Crystal	Space group	System	Functional	θCW (fit to energies of magnetic configurations) [K]	Magnon bandwidth from energy mapping [meV]	Spin-wave velocity (total-energy mapping) [km/s]
Ca4MnO5	R-3m, rhombohedral	transition: Néel	r²SCAN+U fit to orders	-170	16	4.9